Computed values

LDA predicts that SnZrHfS<sub>6</sub> (P3m1) has a m<sub>e</sub>* of 0.48 m₀. HSE06@PBE predicts that ordered In<sub>1.5</sub>Ga<sub>0.5</sub>O<sub>3</sub> (R3) has a calculated smallest valence-to-conduction band gap at the same k-point of 2.713 eV.